| crystal | symmetry | system | method | result |
|---|---|---|---|---|
| (100)-oriented ZrTi2In5 surface | I4/mmm | 6.4 Å thick | PET-OMat-S (machine-learned potential) | specific surface energy 1.06 J/m² |
| Cu2HgIn2S5 | Cm | - | HSE06 | calculated Eg 0.76 eV |
| Zr3Se4Te2 | C2/m | ultrathin sheet, 2 ML | r2SCAN+D3(BJ) | average nearest-neighbour interatomic distance 2.726 Å; thickness excluding van der Waals radii 10.21 Å; mean layer spacing 6.476 Å |
| ordered Cs1.5Rb0.5CdSnTe4 | P222 | - | PET-MAD-S 1.6+D3(BJ) (machine-learned potential) | bulk modulus K 19 GPa |
| (100)-oriented ordered In0.2Ga0.2Al0.6P surface | Imm2 | 7.8 Å thick | optPBE-vdW | CBM depth below vacuum 4.32 eV |
| 1T-PtSe2 | P-3m1 | Fe substituting for Pt, 1 in 9 | r2SCAN+rVV10 | substitution energy E_sub 0.71 eV |
| (110)-oriented TaCo2Al surface | Fm-3m | 6.2 Å thick | LDA | vacuum work function 4.53 eV |
| SiO2 | Pmma | N substituting for O (site 2 of 4), 1 in 24 | BLYP | net spin magnetisation per cell 1 μB; largest local magnetic moment (spin contribution) 0.540 μB |